r2SCAN+D3(BJ) predicts that Ga₄Se₃Te₃ (Cm) has a hole mass (harmonic mean over directions) of 0.280 m_e. TM gives BeTe₃Zn₂ (P3m1) (external pressure of 1.5 GPa) a volume of 25 Å³/atom. DFT-HSE06 predicts that Ga₂Ni₃W (P4/mmm) has a lowest optical phonon at the zone centre (negative if imaginary) of 97.21 cm⁻¹. DFT-PBEsol predicts that B₈InTa₃ (P6/mmm) has an elastic constant C33 of 209.4 GPa, an elastic constant C44 of 49.53 GPa, a Poisson's ratio (Hill average) of 0.232, a longitudinal speed of sound in a polycrystal of 5.627 km/s, a transverse speed of sound in a polycrystal of 3.325 km/s and an elastic Debye temperature of 507.7 K.